tetragonal Pb2ThO4 (space group I4/mmm); HSE06; calculated minimum vertical gap between the valence and conduction bands: 2.83 eV; density ρ: 8.88 g/cm³; ΔE vs. competing phases: 31 meV/atom
monoclinic Y2Po3O9 (space group C2); r²SCAN; electronic part of the relative permittivity (εel): 5.29; minimum optical phonon frequency at q = 0: -34 cm-1; maximum zone-center phonon frequency with LO-TO splitting: 730 cm-1
KNa2(BF4)F2 (space group I-4m2); r²SCAN+rVV10; static relative permittivity: 5.7
orthorhombic platinum silicide (space group Pnma); r²SCAN; hyperbolic bandwidth: 0.00 eV; C* value in CIELAB colour space: 3; L* value: 70; a* (redness/greenness): 0.00; b* component in CIE L*a*b* color space: -3; lowest plasma energy ħω_p over all polarisations: 4.57 eV
rutile tin dioxide, start: r²SCAN; G0W0@r²SCAN; minimum direct gap from r²SCAN-based G₀W₀: 3.41 eV; minimum direct gap minus fundamental gap from G0W0 on top of r2SCAN: 0.00 eV; vs measured: band gap = 3.6 eV (bulk)
LaIrGe (space group I41md); PBEsol; ξ_clean: 128 nm; λ × mean-squared phonon energy: 69 meV²; superconducting gap anisotropy on the Fermi surface: 67 %; intrinsic London penetration depth: 109 nm; ω_log: 7.6 meV
monoclinic BiTe2O5F (space group P21); r²SCAN+D4; total magnetic moment per atom: 0.00 Bohr magnetons per atom
CsRu2Sb2 (space group I4/mmm); r²SCAN; average volume per atom: 28.4 A^3/atom